Compound	Case	Method	Remark	Result
chd* → cyclo[CH$_2$CHCHCHCHCH]* + H* on the (111) facet of Rh precovered with 9.9 F per square nanometre	1.01 nm² cell, chd: 1,3-cyclohexadiene	optB88-vdW//rev-vdW-DF2	the same calculation in rev-vdW-DF2 missed its lab check on clean surfaces' barriers; the clean surface's value is doubtful	energy of the transition state less that on the clean surface, both relative to the gas -0.42 eV
elementary step Al(CH$_3$)F* → Al(CH$_3$)* + F* on RhAl(110) (Al/Rh termination) precovered with 6.9 Al(CH$_3$) nm⁻²	supercell area of 1.01 nm²	rev-vdW-DF2	the saddle has no imaginary mode on a rigid slab; the surface itself rearranges; the layer rearranges into a higher form than its reference, and a lower one may exist	Al-F distance in the transition state (breaking bond) 3.73 Å; net Bader charge on the adsorbate in the transition state -0.73 e; zero-point correction to the forward barrier -0.03 eV